Si(111), with one OH on each top Si atom, ordered monolayer of the silanetriol C8H20O3Si (O-H* + R-Si(OH)3 → O-Si(OH)2R* + H2O, R = octyl), coverage 3.13 molecules nm⁻², 2 per surface cell | BEEF-vdW on rev-vdW-DF2 geometries (remark: this kind of calculation missed its lab check; such changes were mostly too negative; the silanes aren't cross-linked) | coating-induced work function change Δφ from the vacuum level shift under flat-band conditions: 0.25 eV
uncoated AlN(10-10) substrate, ordered monolayer of the alcohol C10H5F17O (R-OH → RO* + H*, R = 1H,1H,2H,2H-perfluorodecyl, H* on a surface anion), coverage 2.59 molecules nm⁻², 2 per surface cell | BEEF-vdW on rev-vdW-DF2 geometries (remark: this kind of calculation missed its lab check; such changes were mostly too negative) | coating-induced work function change Δφ from the vacuum level shift under flat-band conditions: -0.56 eV
(111) face of bare palladium, ordered monolayer of the phosphonic acid C6H7O3P (R-PO(OH)2 → RPO3H* + ½ H2, R = phenyl), coverage 5.09 molecules nm⁻², 2 per surface cell | r²SCAN+rVV10 on rev-vdW-DF2 geometries (remark: this kind of calculation missed its lab check; r2SCAN+rVV10's magnetism here may be an artefact; such changes were mostly too negative; without spin, though the layer may be magnetic) | work function difference (coated minus uncoated): -1.83 eV
(111) face of bare nickel, ordered monolayer of the amine C12H27N (R-NH2 → RNH2*, R = dodecyl), coverage 3.85 molecules nm⁻², 1 per surface cell | r²SCAN+rVV10 on rev-vdW-DF2 geometries (remark: this kind of calculation missed its lab check; such changes were mostly too negative) | work function difference (coated minus uncoated): -2.63 eV
bare Ru(0001), ordered monolayer of the carboxylic acid C12H25NO2 (R-COOH → RCOO* + ½ H2, R = 11-aminoundecyl), 4.54 molecules per nm², 2 per cell | r²SCAN+rVV10 on rev-vdW-DF2 geometries (remark: this kind of calculation missed its lab check; such changes were mostly too negative) | work function difference (coated minus uncoated): -2.48 eV
bare tetragonal SrTiO3(001), SrO-ended, ordered monolayer of the phosphonic acid C8H19O3P (R-PO(OH)2 → RPO3H* + H*, R = octyl, H* on a surface anion), coverage 2.2 molecules nm⁻², 2 per surface cell | optB88-vdW on rev-vdW-DF2 geometries (remark: this kind of calculation missed its lab check; such changes were mostly too negative; protons moved, so the layer isn't quite the equation's product; includes a rearrangement of the surface) | coating-induced work function change Δφ from the vacuum level shift under flat-band conditions: 2.08 eV
(111) face of bare platinum, ordered monolayer of the carboxylic acid C7HF5O2 (R-COOH → RCOO* + ½ H2, R = pentafluorophenyl), coverage 3.75 molecules nm⁻², 2 per surface cell | rev-vdW-DF2 (remark: this kind of calculation missed its lab check; such changes were mostly too negative) | work function difference (coated minus uncoated): -0.37 eV
bare Co(0001), ordered monolayer of the carboxylic acid C8H8O2 (R-COOH → RCOO* + ½ H2, R = benzyl), 3.81 molecules per nm², 2 per cell | optB88-vdW on rev-vdW-DF2 geometries (remark: this kind of calculation missed its lab check; such changes were mostly too negative; noisy by about 0.05 eV) | work function difference (coated minus uncoated): -1.15 eV
uncoated GaN(10-10) substrate, ordered monolayer of the carboxylic acid C9H18O2 (R-COOH → RCOO* + H*, R = octyl, H* on a surface anion), coverage 4.06 molecules nm⁻², 2 per surface cell | r²SCAN+rVV10 on rev-vdW-DF2 geometries (remark: this kind of calculation missed its lab check; such changes were mostly too negative) | coating-induced work function change Δφ from the vacuum level shift under flat-band conditions: -0.83 eV
(110) face of bare molybdenum, ordered monolayer of the phosphonic acid C6H2F5O3P (R-PO(OH)2 → RPO3H* + ½ H2, R = pentafluorophenyl), coverage 4.09 molecules nm⁻², 2 per surface cell | optB88-vdW on rev-vdW-DF2 geometries (remark: this kind of calculation missed its lab check; such changes were mostly too negative; noisy by about 0.05 eV) | work function difference (coated minus uncoated): -0.73 eV
uncoated RuAl(110) substrate, ordered monolayer of the carboxylic acid C7HF5O2 (R-COOH → RCOO* + ½ H2, R = pentafluorophenyl), coverage 2.66 molecules nm⁻², 1 per surface cell | BEEF-vdW on rev-vdW-DF2 geometries (remark: this kind of calculation missed its lab check; r2SCAN+rVV10's magnetism here may be an artefact; such changes were mostly too negative) | work function difference (coated minus uncoated): 0.41 eV
clean rutile SnO₂(110), ordered monolayer of the alcohol C4H10O (R-OH → RO* + H*, R = butyl, H* on a surface anion), coverage 2.33 molecules nm⁻², 1 per surface cell | optB88-vdW on rev-vdW-DF2 geometries (remark: this kind of calculation missed its lab check; sensitive to the slab's thickness; such changes were mostly too negative) | coating-induced work function change Δφ from the vacuum level shift under flat-band conditions: -1.25 eV